crystal; system; functional; heat of solution of Ta on Zr's site [eV]; heat of solution of Ta on Zr's site at saturation [eV]; change of volume by one atom of Ta on Zr's site [Å³]
alpha-Zr5Si4; single tantalum impurity atom; DFT-PBEsol; -0.54; -0.12; -6.0